electron-induced heterolytic cleavage of gas-phase SI into the S cation and the I anion | r²SCAN-D4//ωB97X-D3(BJ) (remark: not checked against measurements) | 0 K thermochemical limit for the reaction 9.74 eV
amorphous InGaZnO_x (In/Ga/Zn molar ratio 2/1/1), O vacancy (charge +1; the missing O was bonded to 2 In and 2 Zn; nearest metals Zn at 1.8 Å, Zn at 1.9 Å, In at 2.0 Å, In at 2.4 Å and Ga at 3.7 Å) | HSE06 (remark: not checked against measurements; a learned potential made the glass; it may ionize in a larger cell) | energy above the average of the two neighbouring charge states (positive values indicate a form that is never stable) 1.06 eV
I⁻ production by DEA to gas-phase HOI with OH as the neutral fragment | CCSD(T)//ωB97X-D3(BJ) (remark: not checked against measurements) | 0 K thermochemical limit for the reaction -0.93 eV
one Cs atom on free-standing pristine hexagonal bilayer SiO2 | RPBE on r²SCAN+rVV10 geometries (remark: not checked against measurements) | energy barrier for passing through the monolayer from the landing site 3.58 eV
gas-phase dissociation Pt(MeCp)Me → Pt(MeCp) + CH3 | PBE0-D3(BJ)//ωB97X-D3(BJ) (remark: not checked against measurements; a ground state's spin is unsure) | energy required to break the bond at T = 0 K 2.75 eV
Mo2N (I41/amd), free-standing 0.8 nm diameter [100] nanowire, 18 atoms per repeat, as Mo12N6, 300 K, current along the wire | RPBE on rescaled r²SCAN geometries (remark: not checked against measurements; partly reconstructed from the ideal cut) | G_ball (ΔEF = -0.2 eV) 6.89 G₀ | G_ball (ΔEF = -0.1 eV) 6.11 G₀ | G_ball (ΔEF = +0.1 eV) 3.93 G₀ | G_ball (ΔEF = +0.2 eV) 4.94 G₀
alpha-Al2O3 (R-3c), Si on Al's site next to a vacancy of Al, charge -1, spin 1/2, about C1 symmetry, nucleus: Al with 6 O at 1.84 to 1.99 Å, 1.99 Å from the atom with the most spin | HSE06 (remark: the isotropic part lacks core polarization) | isotropic hyperfine parameter a for ²⁷Al -12.3 MHz | ²⁷Al anisotropic hyperfine constant b (A∥ = a + 2b) 0.98 MHz
melt-quenched amorphous InGaZnO4 (quench rate 3 K/ps), O atom (neighbours Ga at 1.99 Å (which has 5 O), Zn at 2.00 Å (4 O), In at 2.27 Å (6 O), In at 2.44 Å (6 O); H at 2.19 Å; 2.2 Å from the defect) at interstitial H (charge 0; as H on metal; nearest metals Zn at 1.7 Å, Ga at 2.2 Å, Ga at 2.7 Å, In at 2.9 Å and Zn at 3.2 Å) | LAK on r²SCAN geometries (remark: a learned potential made the glass; this form is never the stable one in HSE06) | s-projected atomic spin population (PAW sphere) 0.009 electrons | on-site p spin magnetisation within the PAW radius 0.202 electrons
amorphous SiO2 with 4.1 OH per 100 Å² of surface, reaction O-H* + Ru(EtCp)2 → O-Ru(EtCp)* + EtCpH (Ru(EtCp)2 = bis(ethylcyclopentadienyl)ruthenium) at a full inhibitor layer of (diethylamino)trimethylsilane (bound by SiMe3(NEt2) + H* → SiC3H9* + C4H11N; 2.8 per nm²), 1.45 nm² surface unit cell, gas-phase pressure of 10 Pa | transition-state theory on rev-vdW-DF2//r²SCAN+rVV10 (remark: not checked against measurements; from a constrained structure, not a true saddle; one patch of a glass that a learned potential made; the slab has a lower form; with estimated vibrations) | log10 of the surface reaction rate constant relative to the adsorbed state, k in s⁻¹, T = 250 °C -42.2
Au (Fm-3m), hop of a single W impurity into an adjacent Au vacancy, jump vector (0, 0.5, 0.5) in fractional coordinates, jump length 2.92 Å | RPBE + a wind-force scattering model (remark: the same calculation in r2SCAN missed its lab check; the functionals differ widely; not relaxed in its magnetic state; may depend on the cell's size) | wind effective valence times resistivity, K, with the current parallel to the atomic jump (negative sign for a wind force along the electron flow) -615 uOhm cm
3C-SiC (F-43m), interstitial Na, charge +1, no free-carrier scattering, 1e20 defects/cm³ | HSE06 (partly with r²SCAN force constants) + T-matrix and Boltzmann transport (remark: the same calculation in r2SCAN missed its lab check on dopants that give free carriers; the defect's scattering is probably a little low; may not be converged in the phonon mesh) | 300 K lattice thermal conductivity with phonon MFPs boundary-limited to 20 nm 28.3 W m⁻¹ K⁻¹ | 300 K lattice thermal conductivity with phonon MFPs boundary-limited to 100 nm 63.4 W m⁻¹ K⁻¹ | 300 K lattice thermal conductivity with phonon MFPs boundary-limited to 1000 nm 130 W m⁻¹ K⁻¹
ZrC (Fm-3m), (111) surface, 16.3 Å slab, relaxed in the 1×1 cell, cut between atomic planes 1.36 Å apart, with Zr outermost on one side and C on the other, on the side cut with C outermost, for the outermost Zr atom | r²SCAN (remark: may depend on the slab's thickness; r2SCAN probably overstates the clean faces' magnetism) | outward displacement from the ideal bulk position 0.57 Å | in-plane displacement from the bulk position 1.09 Å | Bader charge 1.26 e | d_min(Zr-C) 2.071 Å | atomic magnetic moment 0.29 μ_B
outward hopping of atomic H at the Ru(0001) facet, H areal density 1.7 nm⁻², from the energetically preferred site 2.15–4.3 Å below the surface to that in the top 2.15 Å | r²SCAN+rVV10 on rescaled rev-vdW-DF2 geometries | overall electronic energy barrier (w/o ZPVE) 0.70 eV
β-Si3N4 (P63/m), interstitial Zn, charge +2, no free-carrier scattering, 1e20 defects/cm³, averaged over directions | HSE06 (partly with r²SCAN force constants) + T-matrix and Boltzmann transport (remark: the same calculation in r2SCAN missed its lab check on dopants that give free carriers; the defect's scattering is probably a little low; this method makes the pure crystal's conductivity far too high; rough, as an atom is too loosely held to be harmonic) | extra thermal resistivity at room temperature 2.9 m K/kW
free-standing (112) slab of tetragonal (P42/nmc) ZrO2 with 8 cation layers, planes indexed using lattice constants 3.6, 3.6, 5.2 Å, after adsorption of 1 NH3 on each face of the 37 Å² cell | r²SCAN on r²SCAN+rVV10 geometries (remark: not checked against measurements; it may have no barrier to the lower form; sensitive to the arrangement of H; only metastable) | magnitude of the vacuum potential step across the slab 0.14 eV
conversion of adsorbed Al(CH3)2Cl and adsorbed TaCl5 into adsorbed Al(CH3)2Cl2 and adsorbed TaCl4 on Al-terminated Al3Ta(110) | harmonic transition-state theory on r²SCAN+rVV10//rev-vdW-DF2 (remark: the same calculation in rev-vdW-DF2 missed its lab check on barriers; the program warned about an electronic state; further bonds break past the saddle) | log10 of the reverse rate constant in s⁻¹ at 300 °C, per site at unit coverages 0.4
isolated neutral Fe–Rb diatomic system, lowest-energy state found, zero impact parameter, as a function of c.m. collision energy | scalar-relativistic PBE0 (remark: not checked against measurements) | distance of closest approach at 1 eV 2.137 Å | distance of closest approach at 3 eV 1.868 Å | distance of closest approach at 10 eV 1.558 Å | distance of closest approach at 30 eV 1.293 Å | distance of closest approach at 100 eV 1.023 Å | distance of closest approach at 300 eV 0.802 Å
gas-phase EI fragmentation pathway IrO2I2 + e⁻ → IrOI2 + O⁺ + 2e⁻ | PBE0-D3(BJ)//ωB97X-D3(BJ) (remark: not checked against measurements) | 0 K thermochemical limit for the reaction 17.21 eV
atomic O adsorbed on Mo(321) precovered with 16.2 Si per nm², 1.11 nm² cell | rev-vdW-DF2 | shortest interfacial O–Si bond, adsorbate O to surface Si 1.69 Å
wurtzite CdS (P63mc), Ge on S's site, with the pure elements as reservoirs | rev-vdW-DF2 with HSE06 band edges (remark: not checked against measurements) | E_form (EF at midgap) 3.73 eV | lowest-formation-energy charge state at midgap 2 e
the reaction CH3CH(CH3)OH* → CH3C(CH3)OH* + H* on Ni(111) | optB88-vdW//rev-vdW-DF2 (remark: not checked against measurements) | ΔEr (each adsorbed species calculated separately) 0.20 eV
gas-phase dissociation HiPr-fmd → CH3CHNHCHNCH(CH3)2 + CH3, parent molecule: N,N'-diisopropylformamidine | ωB97M-V//ωB97X-D3(BJ) (remark: not checked against measurements) | energy required to break the bond at T = 0 K 3.48 eV
amorphous InGaZnO_x (In/Ga/Zn molar ratio 2/1/3), Zn atom (bonded to 4 O at 1.96 to 2.05 Å) (the higher in coupling of 2 such), pristine, quenched model 2 | HSE06 on r²SCAN geometries (remark: such values missed their lab check; a learned potential made the glass) | ⁶⁷Zn quadrupolar coupling constant C_Q 13.3 MHz
amorphous InGaZnO_x (In/Ga/Zn molar ratio 3/1/1), O atom (bonded to 3 In and 1 Ga; 3.84 Å from the defect) at an O vacancy holding one H (charge +1; as H on metal; the missing O was bonded to 2 In and 2 Zn; nearest metals Zn at 2.0 Å, In at 2.1 Å, In at 2.4 Å, Zn at 2.6 Å and Zn at 3.1 Å) | r²SCAN (remark: such values missed their lab check; a learned potential made the glass) | nuclear quadrupole coupling constant C_Q of ¹⁷O 3.20 MHz | EFG asymmetry parameter η 0.06